Calculated properties

compound, space group, method, lowest ω_opt(Γ) (< 0 if imaginary) [cm^-1]
As₂SeTe₂, R3̄m, optB88-vdW, 51.15